Simulation summary

Calculations on ThCr2Si2-type BaCo$_2$As$_2$ with r2SCAN yield a density of electronic states g(E) within roughly 0.4 eV on either side of the Fermi level of 0.653 states/eV per atom, a spin polarisation near the Fermi level of 17.91 % and a largest on-site spin moment of 0.642 μB.
With PBE, we obtain for Fe$_2$Ni$_3$ [Immm, No. 71] a density of electronic states g(E) within roughly 0.4 eV on either side of the Fermi level of 0.921 states/eV per atom, a spin polarisation near the Fermi level of -53.75 % and a largest on-site spin moment of 2.683 μB.
Calculations on Ta$_2$Co [I4/mcm, No. 140] (with -1% equibiaxial strain applied parallel to (001)) with LAK yield a density of electronic states g(E) within roughly 0.4 eV on either side of the Fermi level of 0.867 states/eV per atom.
Calculations on Nb$_2$W$_3$S$_5$Se$_5$ [Cm, No. 8] with PBE+D3(BJ) yield a density of electronic states g(E) within roughly 0.4 eV on either side of the Fermi level of 0.330 states/eV per atom.
Calculations on CoSn$_2$ (cobalt distannide) [I4/mcm, No. 140] with PBE yield a density of electronic states g(E) within roughly 0.4 eV on either side of the Fermi level of 0.600 states/eV per atom.
Calculations on Ba incorporated on the Sr sublattice (BaSr) in SrHfP$_2$ [R-3m, No. 166] (1 of 7 replaced) with PBEsol yield a density of electronic states g(E) within roughly 0.4 eV on either side of the Fermi level of 0.181 states/eV per atom.
With PBE+D3(BJ), we obtain for a neutral Se vacancy (next to 3 V) in MoVS2Se2 [P3m1] (24-atom cell) a density of electronic states g(E) within roughly 0.4 eV on either side of the Fermi level of 0.274 states/eV per atom, a net magnetic moment of the simulation cell (spin only) of 0.000 μB and a largest on-site spin moment of 0.001 μB.
With PBE, we obtain for Zr incorporated on the Hf sublattice (ZrHf) (site 2 of 4) in Hf$_4$N$_3$ [R3m, No. 160] (25% Zr-doped) (remark: doubtful) a density of electronic states g(E) within roughly 0.4 eV on either side of the Fermi level of 0.452 states/eV per atom.
With rev-vdW-DF2, we obtain for Zr incorporated on the Hf sublattice (Zr$_{\mathrm{Hf}}$) in HfVSi [P4/nmm, No. 129] (12.5% Zr-doped) a density of electronic states g(E) within roughly 0.4 eV on either side of the Fermi level of 0.484 states/eV per atom.
With r2SCAN, we obtain for TaMoN$_2$ [P3m1, No. 156] a density of electronic states g(E) within roughly 0.4 eV on either side of the Fermi level of 0.346 states/eV per atom.
Calculations on a neutral missing Sr atom (VSr) in Sr$_2$NbTiO$_6$ [P4/mmm, No. 123] (supercell size: 30 atoms) with LDA yield a density of electronic states g(E) within roughly 0.4 eV on either side of the Fermi level of 0.125 states/eV per atom.
Calculations on Fe$_3$PtNi$_8$ [Pmmm, No. 47] with LDA (VWN) yield a density of electronic states g(E) within roughly 0.4 eV on either side of the Fermi level of 0.956 states/eV per atom, a spin polarisation near the Fermi level of -52.95 % and a largest on-site spin moment of 2.811 μB.
With PBE, we obtain for Co2NiSi6 [I4/mmm] a density of electronic states g(E) within roughly 0.4 eV on either side of the Fermi level of 0.250 states/eV per atom.
With PBEsol, we obtain for CdCoSn$_2$O$_6$ [R3, No. 146] a density of electronic states g(E) within roughly 0.4 eV on either side of the Fermi level of 0.274 states/eV per atom, a spin polarisation near the Fermi level of -95.64 %, a largest on-site spin moment of 2.538 μB and a mixing enthalpy with respect to R-3 CoSnO$_3$ and R-3 CdSnO$_3$ of 15.70 meV/atom.
With PBE, we obtain for TaGe$_2$ (tantalum digermanide) [P3$_2$12, No. 153] a density of electronic states g(E) within roughly 0.4 eV on either side of the Fermi level of 0.318 states/eV per atom.
With PBEsol, we obtain for Y$_2$Ru$_3$Ni [R-3m, No. 166] a density of electronic states g(E) within roughly 0.4 eV on either side of the Fermi level of 0.865 states/eV per atom.
With LDA, we obtain for ordered TiSi$_{0.5}$Ge$_{0.5}$ [Pmmm, No. 47] a density of electronic states g(E) within roughly 0.4 eV on either side of the Fermi level of 0.645 states/eV per atom.
With WC, we obtain for a two-dimensional structure of Bi$_3$SbTa$_4$Se$_{16}$ a density of electronic states g(E) within roughly 0.4 eV on either side of the Fermi level of 0.297 states/eV per atom.
Calculations on Te incorporated on the S sublattice (TeS) (site 2 of 3) in NbMoS$_3$Se [P3m1, No. 156] (1 of 12 replaced) with PBE+D3(BJ) (remark: doubtful) yield a density of electronic states g(E) within roughly 0.4 eV on either side of the Fermi level of 0.415 states/eV per atom.
Calculations on S incorporated on the C sublattice (SC) in Hf$_2$ZrCN$_2$ [P3m1, No. 156] (1 of 4 replaced) with PBEsol yield a density of electronic states g(E) within roughly 0.4 eV on either side of the Fermi level of 0.283 states/eV per atom.
With PBEsol, we obtain for Fe substituting for Co in CoAgCu [P3m1] (1 in 9) (remark: not the ground state) a density of electronic states g(E) within roughly 0.4 eV on either side of the Fermi level of 0.818 states/eV per atom, a spin polarisation near the Fermi level of -64.23 %, a net magnetic moment of the simulation cell (spin only) of 15.93 μB and a largest on-site spin moment of 2.839 μB.
Calculations on As substituting for S (next to 1 Mo and 2 Ti) in TiMo2TaS8 [Pmm2] (1 in 32) with rev-vdW-DF2 yield a density of electronic states g(E) within roughly 0.4 eV on either side of the Fermi level of 0.496 states/eV per atom.
Calculations on Ir (iridium) with LDA yield a density of electronic states g(E) within roughly 0.4 eV on either side of the Fermi level of 0.938 states/eV per atom.
Calculations on Al incorporated on the Si sublattice (AlSi) (next to 5 Si and 5 W) in ordered WGe$_{0.5}$Si$_{1.5}$ [Aem2, No. 39] (5.56% Al-doped) with LDA yield a density of electronic states g(E) within roughly 0.4 eV on either side of the Fermi level of 0.175 states/eV per atom.
Calculations on GaAlPN [Pmm2, No. 25] with RPBE (remark: doubtful) yield a density of electronic states g(E) within roughly 0.4 eV on either side of the Fermi level of 0.047 states/eV per atom.
Calculations on Hf3Nb3C5 [Cm] with SCAN yield a density of electronic states g(E) within roughly 0.4 eV on either side of the Fermi level of 0.281 states/eV per atom.
Calculations on inverse perovskite Sc$_3$InC with r2SCAN yield a density of electronic states g(E) within roughly 0.4 eV on either side of the Fermi level of 0.212 states/eV per atom, a polycrystalline shear modulus in the Voigt-Reuss-Hill approximation of 89.49 GPa, a modulus of elasticity (Hill average) of 208.7 GPa, a second-order elastic constant C$_{11}$ of 227.3 GPa, a second-order elastic constant C$_{12}$ of 42.65 GPa and a second-order elastic constant C$_{44}$ of 87.64 GPa.
With r2SCAN, we obtain for Sb incorporated on the Te sublattice (SbTe) in ordered HgS$_{0.5}$Te$_{0.5}$ [R3m, No. 160] (1 of 7 replaced) a density of electronic states g(E) within roughly 0.4 eV on either side of the Fermi level of 0.169 states/eV per atom.
Calculations on ordered PdSi$_{0.5}$Ge$_{0.5}$ [Pmc2$_1$, No. 26] with LDA yield a density of electronic states g(E) within roughly 0.4 eV on either side of the Fermi level of 0.269 states/eV per atom.
Calculations on a neutral missing Zr atom (VZr) in B1 zirconium mononitride (supercell size: 32 atoms) with r2SCAN yield a density of electronic states g(E) within roughly 0.4 eV on either side of the Fermi level of 0.311 states/eV per atom.
With PBE, we obtain for Bi incorporated on the Te sublattice (BiTe) in a sheet of HfSTe (8.33% Bi-doped) a density of electronic states g(E) within roughly 0.4 eV on either side of the Fermi level of 0.260 states/eV per atom.
With PBEsol, we obtain for a neutral missing Si atom (VSi) in WSiC$_2$ [P6$_3$mc, No. 186] (supercell size: 32 atoms) a density of electronic states g(E) within roughly 0.4 eV on either side of the Fermi level of 0.365 states/eV per atom.